{"formula": "Ag2O3", "sg": "Fdd2", "experiment": "density 7.084 g/cm³", "xc": "DFT (r2SCAN)", "density [g/cm³]": 7.00, "energy above competing phases [meV/atom]": 82, "cohesive energy [eV/atom]": 2.88}